the surface step CH2CHCO* + O* → CHCHCO* + OH* on the (0001) face of ruthenium was studied in r2SCAN+rVV10//rev-vdW-DF2 (remark: the same calculation in rev-vdW-DF2 missed its lab check), where its activation energy Ea (reference: reactants adsorbed separately) equals 1.61 eV.
the elementary step *MoBr4 + *BH2 → *MoBr3 + *BH2Br on the Mo(110) surface was studied in RPBE//rev-vdW-DF2 (remark: only an estimate, as no saddle converged; a reactant or product has no intact minimum; further bonds break past the saddle), where its activation energy Ea (reference: reactants adsorbed separately) equals 0.63 eV.
the reaction Ni(tmeda)Cl* + Al(CH3)3Cl* → Ni(tmeda)(CH3)Cl* + Al(CH3)2Cl* on Al/Ni-terminated NiAl(110) (tmeda: tetramethylethylenediamine) was studied in RPBE//rev-vdW-DF2 (remark: the barrier may be far too high, as the path may not begin at the reactant's lowest pose; only an estimate, as no saddle converged; further bonds break past the saddle), where its activation energy Ea (reference: reactants adsorbed separately) equals 2.78 eV.
the reaction Rh(EtCp)(CO)2* + O* → Rh(EtCp)(CO)* + CO2* on Rh(111) was studied in RPBE//rev-vdW-DF2, where its activation energy Ea (reference: reactants adsorbed separately) equals 1.42 eV.
Within rev-vdW-DF2, the reaction W(CH3)2* + O* → W(CH2)(CH3)* + OH* on W(110) (remark: this method missed its lab check) is found to have an activation energy Ea (reference: reactants adsorbed separately) of 1.35 eV.
Within rev-vdW-DF2, the conversion of surface-bound TiCpCl3 and AlH2 to surface-bound TiCpCl2 and AlH2Cl on the aluminum-terminated (110) face of γ-phase TiAl (remark: this method missed its lab check) is found to have an activation energy Ea (reference: reactants adsorbed separately) of 0.30 eV.
Within rev-vdW-DF2, the reaction Al(C2H5)2* + TiF4* → Al(C2H5)2F* + TiF3* on the Al-terminated Al3Ti(110) surface (remark: this method missed its lab check; further bonds break past the saddle) is found to have an activation energy Ea (reference: reactants adsorbed separately) of 0.63 eV.
MoCl4(a) + Si(a) → MoCl3(a) + SiCl(a) on Mo3Si(110) (Si-terminated) was studied in rev-vdW-DF2 (remark: this method missed its lab check), where its activation energy Ea (reference: reactants adsorbed separately) equals 0.56 eV.
the surface step NH3* + Cl* → NH2* + HCl* on the (111) face of iridium was studied in RPBE//rev-vdW-DF2, where its activation energy Ea (reference: reactants adsorbed separately) equals 1.86 eV.
H transfer from H2O* to Me-amd* to form HMe-amd* and OH* on Ni(111) (HMe-amd: N,N'-dimethylacetamidine, Me-amd: N,N'-dimethylacetamidinate) was studied in rev-vdW-DF2 (remark: this method missed its lab check), where its activation energy Ea (reference: reactants adsorbed separately) equals 0.22 eV.
Within rev-vdW-DF2, NH3_ads + I_ads → NH2_ads + HI_ads over MnP-type RhSi(011) with Si termination (cell axes b < a < c) (remark: this method missed its lab check) is found to have an activation energy Ea (reference: reactants adsorbed separately) of 1.44 eV.
Within r2SCAN+rVV10//rev-vdW-DF2, the reaction RuF* + H* → Ru* + HF* on Ru/Si-terminated CsCl-type RuSi(110) (remark: the same calculation in rev-vdW-DF2 missed its lab check; the saddle is only one stage's, and another may be higher; DFT didn't follow the whole path; the top lies below the separated reactants or products) is found to have an activation energy Ea (reference: reactants adsorbed separately) of 0.94 eV.